Computed values

B2GP-PLYP-D3(BJ)//ωB97X-D3(BJ) run on gas-phase dissociation FeCp(SiH3)(CO) → Fe(SiH3)(CO) + Cp (remark: not checked against measurements; spin-contaminated) finished: bond dissociation energy at 0 K = 3.36 eV